Calculations on ordered Cr3Sn0.5Ge0.5 (No. 164) ((2,2) superlattice) with MGGAC yield a density of states within about 0.4 eV of the Fermi level of 0.874 states/eV per atom.
With MS2, we obtain for AgMgSc2 (No. 63) a density of states within about 0.4 eV of the Fermi level of 0.869 states/eV per atom.
With rSCAN, we obtain for Sb (No. 141) a density of states within about 0.4 eV of the Fermi level of 0.530 states/eV per atom.
Calculations on CaIrPtSi2 (No. 129) with GGA-PBEsol yield a density of states within about 0.4 eV of the Fermi level of 0.369 states/eV per atom.